Calculated properties

wurtzite GaN (P63mc), point defect Li_Ga, charge 0, spin 1, about Cs symmetry, nucleus: Ga with 4 N at 1.92 to 1.96 Å, 1.96 Å from the atom with the most spin, mean of 3 alike / DD-PBE0 on HSE06 geometries (remark: the isotropic part lacks core polarization) / gallium-69 contact hyperfine constant -45.0 MHz / ⁶⁹Ga anisotropic hyperfine parameter b (A∥ = a + 2b) 0.74 MHz
β-Ga2O3 (C2/m), Cr on Ga's site, charge +1, spin 1, on the Ga site with 6 O at a mean 2.00 Å, about Cs symmetry, nucleus: Ga with 4 O at 1.82 to 1.89 Å, 3.32 Å from the atom with the most spin, mean of 2 alike / r2SCAN on HSE06 geometries (remark: the isotropic part lacks core polarization; in a test radical the isotropic part was over 25% off the all-electron value) / gallium-69 contact hyperfine constant 22.1 MHz / ⁶⁹Ga anisotropic hyperfine parameter b (A∥ = a + 2b) 1.35 MHz
ZnGaInO4 (P2/m), point defect V_In, Ga and Zn ordered in rows, charge 0, spin 1/2, on the In site with 6 O at a mean 2.19 Å, about C1 symmetry, nucleus: Ga with 4 O at 1.80 to 1.97 Å, 2.31 Å from the atom with the most spin / PBEsol on HSE06 geometries (remark: the state is in doubt; the isotropic part lacks core polarization) / gallium-69 contact hyperfine constant -15.5 MHz / ⁶⁹Ga anisotropic hyperfine parameter b (A∥ = a + 2b) 0.65 MHz
zinc-blende GaAs (F-43m), interstitial As, charge 0, spin 1/2, about Cs symmetry, nucleus: Ga with 4 As at 2.44 to 2.46 Å, 5.6 Å from the atom with the most spin, mean of 2 alike / PBEsol on HSE06 geometries (remark: the isotropic part lacks core polarization) / gallium-69 contact hyperfine constant 35.2 MHz / ⁶⁹Ga anisotropic hyperfine parameter b (A∥ = a + 2b) 4.01 MHz